DFT results

B2FeNi [Amm2], under +2.25% shear between [001] and [010] by SevenNet-0 (machine-learned potential) -> elastic strain energy 0.994 meV per atom, shear stress 1.777 GPa
MgS3Ti [P1], under +1.5% shear between [100] and [010] by MACE-MPA-0 (machine-learned potential) -> elastic strain energy 0.448 meV per atom, shear stress 0.472 GPa
CdHgZnS3 [P3m1], +2% biaxial strain in the (0001) plane, other dimensions held by DFT (PBE) -> elastic strain energy 6.655 meV per atom, average in-plane normal stress (+ tensile, − compressive) 2.311 GPa
ordered Hf0.375Ti0.625Si [Pm], (001)-plane biaxial strain: +1.5% by DFT (PBE) -> elastic strain energy 6.332 meV per atom, average in-plane normal stress (+ tensile, − compressive) 4.353 GPa
delafossite CuAlO2 [R-3m], +1.6% biaxial strain in the (0001) plane, other dimensions held by PET-OMat-S (machine-learned potential) -> elastic strain energy 5.380 meV per atom, average in-plane normal stress (+ tensile, − compressive) 5.074 GPa
Ag4O5Te [P-1], (010)-plane biaxial strain: +1% by SevenNet-l3i5 (machine-learned potential) -> elastic strain energy 0.599 meV per atom, average in-plane normal stress (+ tensile, − compressive) 0.667 GPa
ordered Sc0.875Al0.125N [C2/m], uniaxial strain ε = +0.5% along [010] by DFT (PBEsol) -> elastic strain energy 0.345 meV per atom, uniaxial tensile stress (negative in compression) 1.992 GPa
MoS2 (moly disulfide), freestanding sheet, in-plane uniaxial ε = -1.6%, ⊥ shortest lattice translation by DFT (PBE) -> elastic strain energy 3.183 meV per atom, in-plane uniaxial stress (+ tensile, − compressive) -2.062 N/m
AlAs3BGa [P3m1], (0001)-plane biaxial strain: +1.6% by SevenNet-0 (machine-learned potential) -> elastic strain energy 4.047 meV per atom, average in-plane normal stress (+ tensile, − compressive) 1.987 GPa
CsRbOs4O12 [I-4m2], -3% biaxial strain in the (001) plane, other dimensions held by MACE-MPA-0 (machine-learned potential) (remark: doubtful) -> elastic strain energy 23.69 meV per atom, average in-plane normal stress (+ tensile, − compressive) -8.838 GPa
InGa4P4Sb [R3m], -1% uniaxial strain along [0001] by DFT (PBEsol) -> elastic strain energy 0.990 meV per atom, uniaxial tensile stress (negative in compression) -1.316 GPa
beta-Sn3N4 [P63/m], +0.75% uniaxial strain along [0001] by r2SCAN meta-GGA -> elastic strain energy 0.722 meV per atom, uniaxial tensile stress (negative in compression) 1.770 GPa
cristobalite-type boron arsenate [I-4], (110)-plane biaxial strain: +2% by PET-MAD-S 1.6+D3(BJ) (machine-learned potential) -> elastic strain energy 3.831 meV per atom, average in-plane normal stress (+ tensile, − compressive) 2.676 GPa
Ge3Si3N8 [P-6], -2.25% biaxial strain in the (0001) plane, other dimensions held by PET-OMAD-S (machine-learned potential) -> elastic strain energy 18.06 meV per atom, average in-plane normal stress (+ tensile, − compressive) -11.57 GPa
Co2Fe2Ni3Pd [Pmm2], under +3% shear between [100] and [010] by EAM (force field) -> elastic strain energy 3.125 meV per atom, shear stress 2.846 GPa
ordered ZnSe0.75Te0.25 [Cm], uniaxial strain ∥ [010]: +3%, transverse dimensions constant by DFT-LDA -> elastic strain energy 7.044 meV per atom, uniaxial tensile stress (negative in compression) 3.171 GPa
HfO2 [C2/m], -0.8% biaxial strain in the (100) plane by r2SCAN meta-GGA -> elastic strain energy 1.773 meV per atom, average in-plane normal stress (+ tensile, − compressive) -2.341 GPa
ordered Sn0.5Ge0.5O, freestanding sheet, uniaxial strain εxx = +2.4%, x ∥ shortest lattice vector by MACE-MPA-0 (machine-learned potential) -> elastic strain energy 1.306 meV per atom, in-plane uniaxial stress (+ tensile, − compressive) 0.511 N/m
Ruddlesden-Popper O4Sr2Zr, uniaxial strain ε = +0.5% along [110] by SevenNet-l3i5 (machine-learned potential) -> elastic strain energy 0.178 meV per atom, uniaxial tensile stress (negative in compression) 0.712 GPa
CdZnO2 [P-4m2], +4.5% shear strain between [110] and [001] by DFT-LDA -> elastic strain energy 3.119 meV per atom, shear stress 1.693 GPa
Ca2O8P2Sr [R-3m], uniaxial strain ε = +2.4% along [0001] by DFT (PBEsol) -> elastic strain energy 3.573 meV per atom, uniaxial tensile stress (negative in compression) 4.054 GPa
Ta2O5 (ditantalum pentoxide) [Cm], uniaxial strain ∥ [001]: +4.5%, transverse dimensions constant by MACE-MPA-0+D3(BJ) (machine-learned potential) -> elastic strain energy 25.03 meV per atom, uniaxial tensile stress (negative in compression) 13.00 GPa
C2SiTa [P3m1], +1.5% (0001) biaxial strain, out-of-plane dimension fixed by DFT (PBE) -> elastic strain energy 7.056 meV per atom, average in-plane normal stress (+ tensile, − compressive) 6.635 GPa
CaMgSi (calcium magnesium silicide) [Pnma], uniaxial strain ε = +2.4% along [001] by DFT (PBE) -> elastic strain energy 2.821 meV per atom, uniaxial tensile stress (negative in compression) 1.659 GPa
ordered Mg0.25Zn0.75O [P3m1], uniaxial strain ε = -1% along [0001] by SevenNet-0 (machine-learned potential) -> elastic strain energy 0.523 meV per atom, uniaxial tensile stress (negative in compression) -1.333 GPa
Ba4GaO8Ta [C2/m], uniaxial strain ε = +3.6% along [100] by MACE-MPA-0 (machine-learned potential) -> elastic strain energy 7.342 meV per atom, uniaxial tensile stress (negative in compression) 3.775 GPa
LaNaO6Zr2 [I-42m], (001)-plane biaxial strain: +2% by DFT (PBE) -> elastic strain energy 8.639 meV per atom, average in-plane normal stress (+ tensile, − compressive) 5.086 GPa
BiGeSbTe4, freestanding sheet, in-plane uniaxial ε = +4%, ⊥ shortest lattice translation by PET-MAD-S 1.6 (machine-learned potential) -> elastic strain energy 7.739 meV per atom, in-plane uniaxial stress (+ tensile, − compressive) 2.690 N/m
Ag2BaSe4Ti [I222], (010)-plane biaxial strain: -1% by PET-MAD-S 1.6 (machine-learned potential) -> elastic strain energy 0.868 meV per atom, average in-plane normal stress (+ tensile, − compressive) -0.536 GPa
Pt3Sn2Zn3 [P-6m2], (0001)-plane biaxial strain: -1.5% by PET-OMat-S (machine-learned potential) -> elastic strain energy 2.315 meV per atom, average in-plane normal stress (+ tensile, − compressive) -1.384 GPa
HfO6RuSr2 [P4/mmm], (110)-plane biaxial strain: +3% by SevenNet-l3i5 (machine-learned potential) -> elastic strain energy 25.31 meV per atom, average in-plane normal stress (+ tensile, − compressive) 9.764 GPa
beta-BaCu2S2, uniaxial strain ∥ [100]: +2%, transverse dimensions constant by PET-MAD-S 1.6 (machine-learned potential) -> elastic strain energy 3.347 meV per atom, uniaxial tensile stress (negative in compression) 2.723 GPa